Simulation summary

Q: What does r2SCAN give for the (001) surface of Y2NiCu in Amm2 (ending in Y over Cu)?
A: The work function is 2.81 eV.

Task: estimate the r2SCAN result for a (10-11) slab of Pt2B in #194 (outermost layer B, subsurface Pt).
Answer: work function 5.28 eV